Computed values

[r²SCAN+rVV10] CH4 adsorbed on bare tetragonal SrTiO3(001) with TiO2 termination, coverage 0.83 per nm², intact (remark: the real surface's reconstruction is left out): adsorption energy, negative when adsorption is favourable = -0.26 eV
[ωB97M-V//r²SCAN+rVV10] N2O adsorbed on hydroxylated monoclinic HfO2(001) with 7.6 × 10¹⁴ bridging OH per cm², coverage 0.95 per nm², intact (remark: not checked against measurements): adsorption energy, negative when adsorption is favourable = -0.45 eV
[RPBE//rev-vdW-DF2] IrCp(CO)2 adsorbed on Ir(111) precovered with 3.7 NH per nm², 1.61 nm² cell (remark: the same calculation in rev-vdW-DF2 missed its lab check on clean surfaces; an adsorbate's ring lies on the surface, and has nearly left its metal; the layer has a lower arrangement that the search missed; the search may have missed a lower arrangement of the layer): surface binding energy of the adsorbate, Eb (negative if bound) = -0.63 eV, ΔE_ads relative to the clean surface (positive = weaker adsorption) = 0.74 eV
[optB88-vdW//rev-vdW-DF2] AlF adsorbed on the (10-11) facet of Ni2Al3 with Al as the terminating layer (remark: the same calculation in rev-vdW-DF2 missed its lab check): surface binding energy of the adsorbate, Eb (negative if bound) = -2.00 eV, reaction energy of formation from solid aluminum, gaseous HF and gaseous H2 = -2.15 eV
[ωB97M-V//r²SCAN+rVV10] GaMe3 adsorbed on bare 4H-SiC(11-20), coverage 0.93 per nm², intact (remark: the same calculation in r2SCAN+rVV10 missed its lab check; partly dissociated, with a bond stretched by over 18%; at best metastable, as a reacted form is lower in r2SCAN+rVV10): adsorption energy, negative when adsorption is favourable = -2.58 eV
[rev-vdW-DF2] HI adsorbate on Ru(0001) predosed with 0.6 p-cymene per square nanometre, 1.59 nm² cell, cymene: p-cymene (remark: this method missed its lab check on clean surfaces; an adsorbed state may be short-lived): surface binding energy of the adsorbate, Eb (negative if bound) = -0.83 eV
[rev-vdW-DF2] RhCl3 on the (111) surface of rhodium precovered with 11.9 hydrogen atoms per nm², 1.01 nm² cell (remark: this method missed its lab check on clean surfaces): surface binding energy of the adsorbate, Eb (negative if bound) = -3.78 eV
[RPBE//rev-vdW-DF2] CH3 on (CH3)3CN-precovered Mo(321) (3.0 (CH3)3CN/nm²), 1.67 nm² cell (remark: the same calculation in rev-vdW-DF2 missed its lab check on clean surfaces; the layer has a lower arrangement that the search missed; the search may have missed a lower arrangement of the layer): surface binding energy of the adsorbate, Eb (negative if bound) = -1.89 eV
[RPBE//rev-vdW-DF2] Si2H6 adsorbed on the Si-terminated HfSi(210) surface (b < c < a) (remark: the same calculation in rev-vdW-DF2 missed its lab check; an adsorbate has partly split): surface binding energy of the adsorbate, Eb (negative if bound) = -1.00 eV, formation energy ΔEf with respect to gaseous SiH4 and H2 = -0.88 eV
[rev-vdW-DF2] SiF2I2 on the Mo/Si-terminated (110) surface of tetragonal MoSi2 (remark: this method missed its lab check): surface binding energy of the adsorbate, Eb (negative if bound) = -2.17 eV, formation energy relative to HF(g), SiH4(g), HI(g) and H2(g) = -5.93 eV
[optB88-vdW//rev-vdW-DF2] ScCp2Cl adsorbed on Al/Sc-terminated Al3Sc(111) precovered with 5.4 C2H5 per nm², 2.03 nm² cell (remark: the same calculation in rev-vdW-DF2 missed its lab check on clean surfaces): surface binding energy of the adsorbate, Eb (negative if bound) = -0.93 eV
[r²SCAN+rVV10] atomic N adsorbed on fluorinated MgO(111), with 13.1 bridging F per nm², coverage 1.09 per nm² (remark: not checked against measurements): adsorption energy, negative when adsorption is favourable = -0.07 eV, ΔE_ads relative to ½ N2(g) = 4.73 eV
[r²SCAN+rVV10] BCl3 adsorbed on the bare (111) surface of Ge in a (2×2) adatom plus rest-atom reconstruction, coverage 0.60 per nm², intact (remark: this method missed its lab check; at best metastable, as a reacted form is lower in r2SCAN+rVV10): adsorption energy, negative when adsorption is favourable = -1.01 eV
[HSE06-D3//r²SCAN+rVV10] β-phase Si3N4(10-10) with 4.5 NH2 and 4.5 NH per square nanometre and HBr adsorbed on it, coverage 0.76 per nm², intact (remark: not checked against measurements; at best metastable, as a reacted form is lower in r2SCAN+rVV10): adsorption energy, negative when adsorption is favourable = -0.35 eV
[rev-vdW-DF2] CH2CCH2 adsorbed on the (100) facet of NiAl with Al as the terminating layer (remark: this method missed its lab check): surface binding energy of the adsorbate, Eb (negative if bound) = -2.82 eV, formation energy ΔEf with respect to gaseous CH4 and H2 = 1.88 eV
[RPBE//rev-vdW-DF2] Si3H8/IrSi(011) (b < a < c setting, Si-terminated) with 7.6 Si/nm² preadsorbed, 1.57 nm² cell (remark: the same calculation in rev-vdW-DF2 missed its lab check on clean surfaces): surface binding energy of the adsorbate, Eb (negative if bound) = 0.36 eV
[r²SCAN+rVV10//rev-vdW-DF2] (CH3)3CNH2 adsorbed on the Pt(111) surface (remark: the same calculation in rev-vdW-DF2 missed its lab check): surface binding energy of the adsorbate, Eb (negative if bound) = -1.82 eV, ΔE_form with CH4, NH3 and H2 gases as the energy reference = 1.11 eV
[ωB97M-V//r²SCAN+rVV10] CH4 on clean F-43m ZnS(110), coverage 0.82 per nm², intact (remark: the same calculation in r2SCAN+rVV10 missed its lab check): adsorption energy, negative when adsorption is favourable = -0.24 eV
[RPBE-D3//r²SCAN+rVV10] pyridine adsorbed on α-quartz SiO2(0001) with 9.7 F per nm², coverage 0.70 per nm², intact (remark: not checked against measurements): adsorption energy, negative when adsorption is favourable = -0.49 eV
[rev-vdW-DF2] SiH3Br(ads) on the mixed Sc–Si termination of ScSi(010) (unit cell edges c < a < b) (remark: this method missed its lab check; some starts fell apart, so it may be short-lived): surface binding energy of the adsorbate, Eb (negative if bound) = -1.71 eV, ΔE_form with SiH4, HBr and H2 gases as the energy reference = -2.45 eV
[vdW-DF2] atomic N adsorbed on Cu(100), with half a layer of Cl in fourfold hollows (c(2×2)), coverage 0.99 per nm² (remark: not checked against measurements): adsorption energy, negative when adsorption is favourable = -3.07 eV, ΔE_ads relative to ½ N2(g) = 2.05 eV
[ωB97M-V//r²SCAN+rVV10] Zr(NMe2)4 adsorbed on GaN(0001), with OH on three in four of the top Ga atoms and H2O on the rest, coverage 0.95 per nm², intact (remark: not checked against measurements; the slab has an unscreened polarization field; the surface is metastable, as it has a lower form; at best metastable, as a reacted form is lower in r2SCAN+rVV10): adsorption energy, negative when adsorption is favourable = -1.10 eV
[rev-vdW-DF2//r²SCAN+rVV10] TaCl5 on the bare (110) surface of rutile TiO2, coverage 0.87 per nm², intact (remark: not checked against measurements; depends on the slab's thickness; at best metastable, as a reacted form is lower in r2SCAN+rVV10): adsorption energy, negative when adsorption is favourable = -0.70 eV
[r²SCAN+rVV10] SiH3 adsorbed on Si(111), with one H on each top Si atom, coverage 0.87 per nm², intact (remark: not checked against measurements; at best metastable, as a reacted form is lower in r2SCAN+rVV10): adsorption energy, negative when adsorption is favourable = -0.21 eV
[HSE06-D3//r²SCAN+rVV10] pyridine adsorbed on chlorinated α-Al2O3(0001), with 5.1 terminal Cl and 5.1 bridging OH per nm², coverage 0.73 per nm², intact (remark: not checked against measurements; at best metastable, as a reacted form is lower in r2SCAN+rVV10): adsorption energy, negative when adsorption is favourable = -1.16 eV
[r²SCAN+rVV10//rev-vdW-DF2] MoCl5 on Si-terminated Mo3Si(110) with 17.7 Mo atoms per nm² preadsorbed, 1.35 nm² cell (remark: the same calculation in rev-vdW-DF2 missed its lab check on clean surfaces; an adsorbed state may be short-lived; it may split as it lands): surface binding energy of the adsorbate, Eb (negative if bound) = -8.73 eV
[optB88-vdW//rev-vdW-DF2] IrCl(CO)3* on Al/Ir-terminated IrAl(110) precovered with 2.0 CH3CH(CH2)CH3/nm², 1.02 nm² cell (remark: the same calculation in rev-vdW-DF2 missed its lab check on clean surfaces; a bond is so stretched that an adsorbate may be little more than its pieces; an adsorbed state may be short-lived; it may split as it lands): surface binding energy of the adsorbate, Eb (negative if bound) = -3.46 eV
[rev-vdW-DF2] H2 on Si-terminated TaSi2(10-12) with 15.7 H atoms per nm² preadsorbed, 1.53 nm² cell (remark: this method missed its lab check on clean surfaces; the surface itself rearranges; the layer rearranges into a lower form than its reference; the search may have missed a lower arrangement of the layer): surface binding energy of the adsorbate, Eb (negative if bound) = -0.06 eV, ΔE_ads relative to the clean surface (positive = weaker adsorption) = -0.01 eV
[HSE06-D3//r²SCAN+rVV10] bare m-ZrO2(-111) with adsorbed SF4, coverage 0.75 per nm², intact (remark: not checked against measurements; at best metastable, as a reacted form is lower in r2SCAN+rVV10): adsorption energy, negative when adsorption is favourable = -0.76 eV
[r²SCAN+rVV10//rev-vdW-DF2] CH3CHNCH3 adsorbed on Ni/Si-terminated NiSi(010) (axes b < a < c) (remark: the same calculation in rev-vdW-DF2 missed its lab check): surface binding energy of the adsorbate, Eb (negative if bound) = -2.61 eV, ΔE_form with CH4, NH3 and H2 gases as the energy reference = 1.30 eV
[optB88-vdW//rev-vdW-DF2] AlH(CH3)2 adsorbed on Al-terminated γ-TiAl(110) precovered with 7.3 I per nm², 1.37 nm² cell (remark: the same calculation in rev-vdW-DF2 missed its lab check on clean surfaces; the surface itself rearranges; the layer rearranges into a lower form than its reference; an adsorbed state may be short-lived; the layer has a lower arrangement that the search missed; the search may have missed a lower arrangement of the layer; may include a further rebuilding of the surface): surface binding energy of the adsorbate, Eb (negative if bound) = -1.14 eV
[optB88-vdW//rev-vdW-DF2] atomic I adsorbed on Si-terminated MnP-type RhSi(011) (axes b < a < c) precovered with 8.2 I per nm², 1.58 nm² cell (remark: the same calculation in rev-vdW-DF2 missed its lab check on clean surfaces; the layer rearranges into a higher form than its reference, and a lower one may exist): surface binding energy of the adsorbate, Eb (negative if bound) = -1.18 eV, ΔE_ads relative to the clean surface (positive = weaker adsorption) = 1.36 eV